Calculated properties

| Formula | Space group | System | Theory | Distance from the Co atom to its nearest neighbour, S (charge 0) [Å] | Displacement of the Co atom from the lattice site (charge 0) [Å] | Distance from the Co atom to its nearest neighbour, S (charge -1) [Å] | Displacement of the Co atom from the lattice site (charge -1) [Å] |
|---|---|---|---|---|---|---|---|
| 1T-HfS2 | P-3m1 | Co on Hf's site | r2SCAN+rVV10 | 2.31 | 0.05 | 2.36 | 0.00 |